MS0 gives InGaB2N4 (No. 160) a hole mass (harmonic mean over directions) of 0.557 m_e.
DFT (r2SCAN) predicts that MgCN2 (No. 122) has a density of 1.936 g/cm³, a mean distance to the nearest neighbour of 1.427 Å, a lattice constant a of 8.897 Å, a lattice constant c of 5.576 Å and a mean distance from the Mg site to its 4 nearest neighbours of 2.059 Å.
SevenNet-l3i5 (machine-learned potential) predicts that Ti2CuSn (No. 123) has a volume of 17 Å³/atom.
LDA+U+SOC predicts that LuIr (No. 194) has a density of states within about 0.2 eV of the Fermi level of 0.737 states/eV per atom.
DFT (r2SCAN) predicts that cubic Mg2Ge has a Poisson's ratio (Hill average) of 0.158, a longitudinal speed of sound in a polycrystal of 6.272 km/s, a transverse speed of sound in a polycrystal of 3.996 km/s and an elastic Debye temperature of 471.1 K. In experiments on it, the Debye temperature is 363 K (300 K).
DFT-PBEsol predicts that IrPt4 (No. 87) (+2% strain along the [110] axis, no transverse cell relaxation) has a density of states within about 0.2 eV of the Fermi level of 1.575 states/eV per atom, an energy relative to the unstrained cell of 7.598 meV/atom and a uniaxial stress, positive in tension of 7.749 GPa.
rMS-RPBEl predicts that Zn4Mg2Se4TeS (No. 8) (remark: doubtful: it includes the strain energy of another functional's geometry) has an energy of formation of -0.8 eV/atom.
AM05 predicts that Mn2SnO4 (Cmmm) (remark: doubtful) has a hole mass (harmonic mean over directions) of 1.007 m_e.
SCAN+rVV10 predicts that Cs2AuBr (No. 160) has a computed smallest direct gap of 3.515 eV.
DFT (r2SCAN) gives AlSbO4 (I-4) a density of 3.090 g/cm³, a mean distance to the nearest neighbour of 1.768 Å, a lattice constant a of 5.379 Å and a lattice constant c of 7.904 Å.
DFT-PBEsol gives CsAgO2 (No. 15) an energy of formation of -0.7 eV/atom.
vdW-DF-cx gives NbMoSe3Te (No. 156) a net moment of 0.0 μB/atom.
DFT-PBEsol predicts that AgInSiTe4 (No. 82) (remark: doubtful) has a mean electronic relative permittivity of 12.30, a lattice thermal conductivity across the c axis at 300 K of 2.179 W/(m K) and a long-wavelength refractive index (mean over directions) of 3.507.
PET-OMat-S (machine-learned potential) predicts that AlAsO4 (No. 152) (under biaxial strain of +1.5% in the (0001) plane, other dimensions fixed) has a lowest optical phonon at the zone centre (negative if imaginary) of 48.89 cm⁻¹.
DFT-PBEsol gives VW3 (P4/mmm) a longitudinal speed of sound in a polycrystal of 5.324 km/s, a transverse speed of sound in a polycrystal of 2.826 km/s and an elastic Debye temperature of 381.4 K.
hybrid DFT (HSE06) gives Ru2Rh (No. 187) a computed band gap of 0.0 eV.